| Formula | Symmetry | System | Theory | Remark | Result |
|---|---|---|---|---|---|
| Hf5CuPb3 | P63/mcm | r2SCAN structure | r2SCAN+SOC | - | product ρλ of resistivity and mean free path (constant mean free path, along a) 50.6 ×10⁻¹⁶ Ω m²; product ρλ of resistivity and mean free path (constant mean free path, along c) 9.74 ×10⁻¹⁶ Ω m²; product ρλ of resistivity and mean free path (constant mean free path, from the conductivity's mean over directions) 21.1 ×10⁻¹⁶ Ω m² |
| monoclinic HfO2 | P21/c, monoclinic | interstitial H (H_i), C1 geometry, q = -1 | RPBE at r2SCAN's lattice | - | mean distance from H to 2 Hf neighbours (for the defect's H) 1.981 Å |
| gas-phase reaction MoO2I2 + H2 → MoO2HI + HI | - | - | PBE0-D3(BJ) | not checked against measurements | reaction enthalpy at 298 K 129.0 kJ/mol; reaction entropy at 298 K and 1 bar 36 J/(mol K) |
| the gas-phase ion-pair formation e⁻ + CrMe → Cr⁺ + CH3⁻ + e⁻ | - | - | ωB97M-V//ωB97X-D3(BJ) | not checked against measurements | thermochemical threshold energy at 0 K 8.69 eV |
| gaseous PtBr(CO) | - | name: bromo(carbonyl)platinum | r2SCAN-D4//ωB97X-D3(BJ) | not checked against measurements | vertical ionization energy 9.69 eV; adiabatic ionization energy 9.55 eV; anion vertical detachment energy 3.78 eV |
| hydrogenated amorphous silicon carbonitride (a-SiCN:H, 39 at.% H, Si36N22C28H54 cell) | - | reaction Si-N + H2O → Si-OH + H-N of one molecule with one Si-N bond, one site selected as typical, initial bond length 1.77 Å, attacked Si linked to 1 N and 3 C, leaving-group N to 3 Si at 113° and 119° to the bond being broken | rev-vdW-DF2 on r2SCAN+rVV10 geometries | barely checked against measurements; the glass is a bond-switching model; probably about 0.2 eV too low, to judge by coupled cluster on molecules | transition-state energy (relative to the free gas and the empty glass) 1.57 eV; activation barrier (from the molecule's lowest state beside the bond) 2.00 eV |
| 4H-SiC (P63mc) with Al on 1.56% of the Si sites (7.6×10²⁰ cm⁻³) | - | periodic array of neutral dopants, site beside 4 C (hexagonal), at the undoped r2SCAN lattice, site symmetry 3m, no spin-orbit coupling | LAK on r2SCAN geometries | not checked against measurements; another form is close in energy, and other methods may prefer it | dopant scattering potential for holes (rms matrix element times cell volume, between states 0.59 Å⁻¹ apart and 0.14 eV from the band edge) 81 eV Å³ |
| Dy2O3 | Ia-3, cubic | interstitial Si (Si_i) | r2SCAN with HSE06 band edges | a lower state may be missing; the host's gap may be too narrow; 4f levels left out | transition level above valence band (+2/0) 4.21 eV; transition level below conduction band (+2/0) 1.24 eV |
| gaseous Zn(NH2)2 | - | name: diamidozinc | ωB97M-V//ωB97X-D3(BJ) | - | N 2p share of the orbital emptied by vertical ionization 94 %; root-mean-square radius of the orbital emptied by vertical ionization 1.3 Å |
| dissociation of adsorbed HCOO into adsorbed CO2 and H on Mo(111) | - | - | r2SCAN+rVV10//rev-vdW-DF2 | the same calculation in rev-vdW-DF2 missed its lab check; the path may rise further; only an estimate, as no saddle converged | activation barrier from the adsorbed reactant 0.49 eV |
| dried a-SiO2 with strained, exposed Si atoms and 1.4 free OH groups per nm² | - | Si atom (in C4H12NSi; bonded to 2 H and N, and to O of the surface) of reacted SiH2(NEt2)2 (split into C4H12NSi (on O) and C4H10N (on Si)), at a coverage of 0.69/nm² | r2SCAN+rVV10 | one small patch, and a learned potential made the glass; the surface is metastable, as it has a lower form; other products may be lower | bond length Si-H 1.48 Å; bond length Si-N 1.75 Å; bond length Si-O (to the surface) 1.62 Å; height above the adsorbate-free surface's top heavy atom -0.2 Å |
| clean (001) surface of C54-type TiSi2 | - | tricarbonyl(trimethylenemethane)ruthenium adsorbed on a full inhibitor layer of pyridine (bound by pyridine → C5H4N* + H*; 3.8 per nm²), less one molecule per cell,, cell footprint 1.57 nm² | transition-state theory on optB88-vdW//r2SCAN+rVV10 | not checked against measurements; the slab has a lower form; with estimated vibrations | Arrhenius activation energy of molecular desorption (250 °C) 0.72 eV; log10 of the rate constant of molecular desorption in s⁻¹ (150 °C) 9.0; log10 of the rate constant of molecular desorption in s⁻¹ (250 °C) 10.7; log10 of the rate constant of molecular desorption in s⁻¹ (350 °C) 11.7 |
| ordinary carbon-carbon bond near the boundary between SiO2 and the polar faces of the 4H polytype of SiC (model 4) | - | 1.1 Å into the 4H-SiC from interface 1, the Si face, (0001), of 4H-SiC against SiO2, total charge 0, reaction: C-C + HCl → C-Cl + H-C | r2SCAN + harmonic transition-state theory | one path at one site in one model; only H's modes are counted, with one too many at the saddle; no tunnelling; not checked against measurements | kinetic isotope effect on the forward rate, hydrogen over deuterium (at 125 °C) 0.5; kinetic isotope effect on the forward rate, hydrogen over deuterium (at 400 °C) 0.7 |
| zinc-blende GaAs | - | interstitial Mg (Mg_i), net charge +2 e | HSE06 hybrid DFT | - | distance from Mg to As (the 4 nearest As) 2.54 Å; stretching force constant between Mg and As (the 4 nearest As) 4.5 eV/Å²; distance from Mg to Ga (the 6 nearest Ga) 2.94 Å; stretching force constant between Mg and Ga (the 6 nearest Ga) 1.8 eV/Å² |
| elementary step *BO → *B + *O on the Si-terminated tetragonal MoSi2(112) surface | - | - | optB88-vdW//rev-vdW-DF2 | not checked against measurements; the surface itself rearranges; an adsorbed atom has sunk below the surface | reaction energy (each species adsorbed separately) 0.12 eV |
| N on O's site near the interface of amorphous Al2O3 on amorphous InGaZnO4 | - | 6.5 Å into the amorphous InGaZnO4 from interface 1 | r2SCAN meta-GGA | one site in one model; shallow levels aren't counted; includes a wider rearrangement of the stack | stable charge with the Fermi level at the VBM of amorphous InGaZnO4 3 e; stable charge with the Fermi level at the CBM of amorphous InGaZnO4 -1 e |
| C | Fd-3m | Sc on C's site | r2SCAN with HSE06 band edges | this method missed its lab check on levels | zero phonon line (electron capture at charge 0) 3.12 eV; relaxation energy (electron capture at charge 0) 0.30 eV; mean phonon energy (electron capture at charge 0) 83 meV; classical barrier to nonradiative capture (electron capture at charge 0) 6.73 eV; emission width at 300 K (electron capture at charge 0) 0.38 eV |
| Si | Fd-3m, cubic | titanium at a substitutional silicon site at the extrinsic stacking fault on the (111) plane, net charge 0 e | r2SCAN (VASP) | - | relaxation volume (far from the fault) 9.3 Å³ |
| elementary step CoH(PF3)* + * → CoH* + PF3* on Si-terminated CoSi2(111) | - | - | optB88-vdW//rev-vdW-DF2 | this method puts whole depositions too far uphill | reaction energy (each species adsorbed separately) 0.53 eV |
| the gas-phase reaction CH3C(CH2)NC(CH3)NCCH2 → CH3C(CH2)NCCH2 + CH2CNH | - | - | PBE0-D3(BJ) | not checked against measurements | reaction enthalpy at 298 K 129.9 kJ/mol; reaction entropy at 298 K and 1 bar 168 J/(mol K) |
| *CH2C(CH2)NH → *CH2C(CH2)N + *H on theta-CuAl2(001) (Al-terminated) | - | - | RPBE//rev-vdW-DF2 | the surface itself rearranges | activation barrier from the adsorbed reactant 1.55 eV |
| gas-phase dissociation FeCpMe(CO) → FeCpMe + CO | - | - | ωB97M-V//ωB97X-D3(BJ) | not checked against measurements; a structure keeps a stray imaginary mode | bond dissociation energy at 0 K 0.54 eV |
| borophosphosilicate glass (Si28B6P4O75, B:P:Si = 3:2:14) | - | one HCl molecule, lowest-energy site in one cell, centered 2.9 Å from the nearest atom of the pristine glass, shortest contact H–O 1.61 Å | PBE0-D3(BJ) on r2SCAN+rVV10 geometries | not checked against measurements; the glass is a bond-switching model; for the intact gas, which may also react with the glass | solution energy (from the free gas, negative if bound) -0.51 eV |
| gaseous CaO | - | name: calcium monoxide | ωB97M-V//ωB97X-D3(BJ) | - | O 2p share of the orbital emptied by vertical ionization 84 %; share of the orbital emptied by vertical ionization that lies outside the free atoms' occupied shells 11 %; root-mean-square radius of the orbital emptied by vertical ionization 1.3 Å |
| wurtzite Al0.83Sc0.17N containing 8.33 at.% gadolinium relative to total cations | - | 0 GPa, Al36Sc8Gd4N48 quasirandom supercell, single configuration, one polar domain | HSE06 hybrid DFT | not checked against measurements | elastic constant C11 308 GPa; elastic constant C12 146 GPa; elastic constant C13 124 GPa; elastic constant C33 251 GPa; elastic constant C44 98 GPa |
| wurtzite GaN with In on 8.33% of the cation sites | - | (0001) film at -3% biaxial strain, one quasi-random Ga44In4N48 cell | r2SCAN meta-GGA | not checked against measurements | longitudinal sound speed along c at open circuit 8.27 km/s |
| (0001) surface of α-Al2O3 with 2.9 HF per nm² adsorbed on the clean surface | - | simulation cell with a 1.37 nm² cross-section parallel to the surface | r2SCAN+rVV10 | - | mean Bader charge before the modification (surface O bonded to 1 H of the added atoms) -1.71 e; mean Bader charge after the modification (surface O bonded to 1 H of the added atoms) -1.52 e; mean length of the intact back bonds to Al before the modification (surface O bonded to 1 H of the added atoms) 1.791 Å; mean length of the intact back bonds to Al after the modification (surface O bonded to 1 H of the added atoms) 1.945 Å |
| stack of α-In2Se3-type In2S3 (fourfold side down), α-In2Se3-type In2S3 (fourfold side up) and α-In2Se3-type In2S3 (fourfold side down) (bottom to top) in AbBcA BaCcB CaAbC stacking | - | stacking sequence read from the bottom up, capital letters denote anions | optB86b-vdW | not checked against measurements | mean electrostatic potential at layer 2's atoms minus layer 1's (from the bottom) 16.3 mV; mean electrostatic potential at layer 3's atoms minus layer 2's (from the bottom) -2.9 mV |
| gas-phase reaction Hf(CH2Ph)(NMe2)3 → Hf(NMe2)3 + CH2Ph | - | - | ωB97M(2)//PBE0-D3(BJ) | not checked against measurements | bond dissociation enthalpy at 298 K 310.2 kJ/mol |
| (Ta, N) co-doped anatase TiO2 (1 Ta_Ti + 1 N_O in 16 f.u.) | - | lowest in energy of the arrangements tried, cell shape and volume relaxed | DFT-LDA | the same calculation in r2SCAN+rVV10 missed its lab check; these methods wrongly put other TiO2 phases below rutile | energy relative to the rutile phase -37.8 meV per formula unit |
| magnesium- and zirconium-codoped wurtzite AlN, with 12.5% and 12.5% of cation sites occupied, respectively | - | zero stress, one Al36Mg6Zr6N48 SQS supercell, coherent switching path through the planar layered-hexagonal structure | HSE06 on r2SCAN+rVV10 geometries | not checked against measurements | switching barrier 117.6 meV per formula unit |
| amorphous indium gallium oxide with an atomic In:Ga ratio of 1:5 | - | O atom (bonded to 2 In and 2 Ga at 1.84 to 2.64 Å), pristine structure from quench run 2 | LAK on r2SCAN geometries | such values missed their lab check; a learned potential made the glass; the sign means little, as η is near 1 | quadrupole coupling C_Q of ¹⁷O -2.69 MHz |